Calculated properties

At the HSE06 level, ScPt2Zn (space group I4/mmm) shows an average volume per atom of 15.7 A^3/atom. According to r²SCAN, KNaZn2As2 (space group P-3m1) has an average volume per atom of 23.8 A^3/atom. At the r²SCAN level, Mg3ZnO4 (space group Cmmm) (ε_biax = +1.2% in the (001) plane) shows an average volume per atom of 9.5 A^3/atom. According to Stillinger-Weber (force field), Cd3HgS3Te (space group R3m) has an average volume per atom of 27.0 A^3/atom. At the MS2 level, Al2NP (space group Pmn21) shows an average volume per atom of 14.6 A^3/atom. According to TM, Y4HfRu (space group P4/mmm) has an average volume per atom of 26.4 A^3/atom. At the r²SCAN level, MgZrZn (space group P4/nmm) shows an average volume per atom of 19.5 A^3/atom. At the r²SCAN level, YHSSe (space group P21/m) shows an average volume per atom of 20.7 A^3/atom. According to SevenNet-l3i5 (machine-learned potential), Rb3TeO3F3 (space group R3) has an average volume per atom of 20.0 A^3/atom. At the PBEsol level, WTi2TaC4 (space group R3m) shows an average volume per atom of 10.2 A^3/atom. According to EAM (force field), TaPd (space group P4/nmm) (+3% biaxial strain in the (001) plane) has an average volume per atom of 17.3 A^3/atom. According to GFN1-xTB (tight binding), ZnCdTi4O10 (space group Amm2) has an average volume per atom of 13.0 A^3/atom. At the MACE-MPA-0 (machine-learned potential) level, Mg5S4Te (space group I-4m2) shows an average volume per atom of 25.3 A^3/atom. According to HSE06, TiNb2V (space group F-43m) has an average volume per atom of 16.4 A^3/atom. At the TPSS level, Bi2O2Te (space group I4/mmm) (ε_biax = +1.6% in the (001) plane) shows an average volume per atom of 20.7 A^3/atom. At the GFN1-xTB (tight binding) level, HfSi5C6 (space group R3) (ε_biax = -3% in the (0001) plane) shows an average volume per atom of 11.5 A^3/atom.